Computed values

Experimentally, NiSi (Pnma) has a work function of 4.82 eV. DFT (PBE) predicts that MnP-type nickel monosilicide(100) surface (space group Pnma) (13.0 Å thick film) has a WF of 4.86 eV.